DFT results

Q: What does harmonic transition-state theory on optB88-vdW//rev-vdW-DF2 give for the reaction Ru(cyclo[CCHCHCHCH])(Cp)* → Ru(Cp)* + cyclo[CCHCHCHCH]* on Ru(0001) (remark: the same calculation in rev-vdW-DF2 missed its lab check on barriers)?
A: The log10(k<sub>1</sub>/s⁻¹), forward step, T = 200 °C is 5.1, the log10(k<sub>1</sub>/s⁻¹), forward step, T = 300 °C is 6.5, the log10(k<sub>1</sub>/s⁻¹), forward step, T = 400 °C is 7.5 and the log10 of the reverse rate coefficient in s⁻¹ per surface site at 300 °C, for unit coverages of the reacting species is 9.4.

Q: What does harmonic transition-state theory on RPBE//rev-vdW-DF2 give for NH<sub>3</sub>* dissociation to NH<sub>2</sub>* + H* on O/Mo(110) with 10.7 O atoms/nm² (1.12 nm² surface supercell) (remark: the layer has a lower arrangement that the search missed; the barrier may be too high, as the path starts above the reactants' lowest state)?
A: The log10(k<sub>1</sub>/s⁻¹), forward step, T = 200 °C is -0.9, the log10(k<sub>1</sub>/s⁻¹), forward step, T = 300 °C is 1.4 and the log10(k<sub>1</sub>/s⁻¹), forward step, T = 400 °C is 3.0.

Q: What does harmonic transition-state theory on rev-vdW-DF2 give for the reaction NH* + O* → OH* + N* on Mo/Si-terminated tetragonal MoSi2(110) (remark: this method missed its lab check on barriers)?
A: The log10 of the forward rate coefficient in s⁻¹ per surface site at 200 °C, for unit coverages of the reactants is 0.8, the log10 of the forward rate coefficient in s⁻¹ per surface site at 300 °C, for unit coverages of the reactants is 2.9, the log10 of the forward rate coefficient in s⁻¹ per surface site at 400 °C, for unit coverages of the reactants is 4.3 and the log10 of the reverse rate coefficient in s⁻¹ per surface site at 300 °C, for unit coverages of the reacting species is 7.7.

Task: estimate the harmonic transition-state theory on r2SCAN+rVV10//rev-vdW-DF2 result for the fragmentation of Rh(111)-bound BHOC(CF<sub>3</sub>)(CHC(CF<sub>3</sub>)(O)) into BH and hexafluoroacetylacetonate (hfac) adsorbates (hfac: hexafluoroacetylacetonate) (remark: the same calculation in rev-vdW-DF2 missed its lab check on barriers; the slab's lower magnetic state isn't used).
Answer: log10(k<sub>1</sub>/s⁻¹), forward step, T = 200 °C -1.6, log10(k<sub>1</sub>/s⁻¹), forward step, T = 300 °C 1.0, log10(k<sub>1</sub>/s⁻¹), forward step, T = 400 °C 2.9 and log10 of the reverse rate coefficient in s⁻¹ per surface site at 300 °C, for unit coverages of the reacting species 6.4

Task: estimate the harmonic transition-state theory on optB88-vdW//rev-vdW-DF2 result for O<sub>2</sub> dissociation (O<sub>2</sub>* → 2 O*) on Ir(111) with 2.9 preadsorbed CH<sub>2</sub>CHCH<sub>2</sub> per nm² (1.03 nm² surface supercell) (remark: the same calculation in rev-vdW-DF2 missed its lab check on clean surfaces' barriers).
Answer: log10(k<sub>1</sub>/s⁻¹), forward step, T = 200 °C 12.5, log10(k<sub>1</sub>/s⁻¹), forward step, T = 300 °C 12.6, log10(k<sub>1</sub>/s⁻¹), forward step, T = 400 °C 12.7 and log10 of the reverse rate coefficient in s⁻¹ per surface site at 300 °C, for unit coverages of the reacting species -7.5